DFT results

Crystal; Symmetry; System; Theory; Result
Al2Te5; Cmc21, #36; with the lattice vectors of In2Te5; HSE06; calculated electronic band gap 1.48 eV
PtZn2Ge; P63/mmc, #194; -; PBEsol; E_f -0.27 eV per atom